Computed values

At the ωB97M-V//ωB97X-D3(BJ) level, the formation of the ZnF⁺/Br⁻ ion pair in electron collisions with free ZnFBr molecules (remark: not checked against measurements) shows a minimum energy thermochemically required for the reaction at 0 K of 9.94 eV.
According to ωB97M-V//ωB97X-D3(BJ), the gas-phase ligand exchange Ir(acac)(CO)2 + Al(CH3)3 → Ir(CH3)(CO)2 + Al(acac)(CH3)2 (acac: acetylacetonate) (remark: not checked against measurements) has an enthalpy barrier at 298 K with respect to the free reactants on the singlet potential energy surface of -15.5 kJ/mol.
At the G0W0@r2SCAN + r2SCAN relaxation energies level, a zirconium atom occupying a gallium lattice site in CuAu-ordered GaAlAs2 [P-4m2, #115] (atomically ordered alloy) (remark: less sure for a partly filled d or f shell; not converged with the cell's size; not checked against measurements) shows an E(1+/0) - E_VBM of 1.40 eV.
At the optB86b-vdW level, monolayer HfS2 on a polar monolayer of CuInP2S6 (√3×√3 on 1×1 cells, rotated by 30°, the polar layer strained to fit, the polar layer's dipole towards HfS2, which lies on its side with the Cu) (remark: not checked against measurements) shows a VBM energy with the top-side vacuum level set to zero of -6.117 eV and a CBM vs. vacuum (top surface) of -5.312 eV.
At the rev-vdW-DF2 level, Zn substituting for one Ni atom 2.0 Å beneath the (111) surface of ferromagnetic Ni shows a height of Zn relative to the top atomic plane of the clean surface of -1.98 Å, a Zn displacement from the ideal lattice site of 0.02 Å, a shortest Zn–Ni distance of 2.48 Å, a partial charge on Zn from Bader analysis of 0.31 e, a change in the slab's magnetic moment of -1.8 μB and a largest shift in a host atom's position of 0.05 Å.
At the hybrid DFT (HSE06) level, HfO2:Sc,Ta (12.5 and 12.5 cat%, respectively) in the monoclinic P21/c phase (0 GPa, Hf24Sc4Ta4O64 quasirandom supercell, single configuration) (remark: not checked against measurements) shows a shortest pseudocubic lattice parameter of 5.101 Å, an intermediate edge length of the pseudocubic cell of 5.150 Å and a largest of the three pseudocubic cell lengths of 5.280 Å.
According to LC-ωPBE-D3(BJ)/SMD//B3LYP-D4, the aqueous cleavage of the B-O bond of B(OH)F-OSi(OH)3 (a cluster model of borosilicate glass) by HF with H3O⁺ (3 further explicit waters, etchant at 1 mol/L, its parts already together, associative path) (remark: this method missed its lab check) has a ΔG_RC relative to isolated reactants (T = 25 °C) of 25.3 kJ/mol, a Gibbs free energy of the first transition state (B-F bond formation and H transfer) relative to the separated reactants at 25 °C of 37.8 kJ/mol, a free energy of intermediate 1 (adduct) at 25 °C with respect to the separated reactants of 8.0 kJ/mol, a G_rel of the 2nd TS (H transfer, 25 °C, reference: reactants at infinite separation) of 14.0 kJ/mol, a G_rel of intermediate 2 (adduct, 25 °C, reference: reactants at infinite separation) of 9.5 kJ/mol and a ΔG_PC relative to isolated reactants (T = 25 °C) of -2.8 kJ/mol.
According to r2SCAN+rVV10, an isolated Pt atom on suspended defect-free graphene, strained 4% biaxially in tension (adatom at its adsorption site, supercell with 72 sheet atoms) has a work function on the side with the atom of 4.40 eV.
According to rev-vdW-DF2//r2SCAN+rVV10, (cyclopentadienyl)tris(dimethylamido)hafnium adsorbed on a full inhibitor layer of acetylacetone (enol) (bound by Hacac + NH2* → C5H7O2* + NH3; 3.4 per nm²), less one molecule per cell, on amorphous Si3N4 surface with 4.3 NH2 nm⁻² and 4.3 NH nm⁻² (lateral cell area: 1.16 nm²) (remark: not checked against measurements; one patch of a glass that a learned potential made; the slab has a lower form) has a molecular adsorption energy, E(surface + molecule) − E(surface) − E(molecule) of -0.78 eV.
According to r2SCAN molecular dynamics, one impact of a neutral 25 eV Ar atom on (100)-oriented Si slab with a 2×1 reconstruction and every dimer atom singly terminated by F (incident along the normal, on a line that passes 1.28 Å from F 1.5 Å above the top and 1.26 Å from Si at the top, slab at 0 K, depths below the host's highest atom, negative above it) (remark: one trajectory, not a mean) has a distance between the projectile and the closest atom at time 33.6 fs of 2.25 Å, a distance between the projectile and the closest atom at time 41.8 fs of 2.10 Å, a distance between the projectile and the closest atom at time 80.9 fs of 2.62 Å, a distance between the projectile and the closest atom at time 140 fs of 2.65 Å, a distance between the projectile and the closest atom at time 161 fs of 2.96 Å and a distance between the projectile and the closest atom at time 203 fs of 3.56 Å.
According to DFT-PBEsol, the band of the bend of OH bonded to Si (mixed with the Si-O stretch of OH bonded to Si; motion of the slab's own bonds; the 2nd highest in wavenumber of 4 such; one mode per cell) at the reacting site before the step O-H* + Hf(NEtMe)4 → O-Hf(NEtMe)3* + HNEtMe on a-SiO2 surface at a coverage of 4.1 OH/nm² (lateral cell size 1.5 nm²) (remark: not checked against measurements; one small patch, and a learned potential made the glass) has an I_IR per cell (E ⊥ surface) of 0.0 km/mol.
According to ωB97X-D3(BJ), gaseous CoHF2⁻ (quartet, anion of: difluorohydridocobalt) has a Hirshfeld charge on Co of 0.14 e, a Hirshfeld charge on H of -0.24 e, a per-atom F Hirshfeld charge of -0.45 e, a Hirshfeld spin population on the Co atom of 2.74, a Hirshfeld spin population on the H atom of 0.07 and a Hirshfeld spin on each F of 0.10.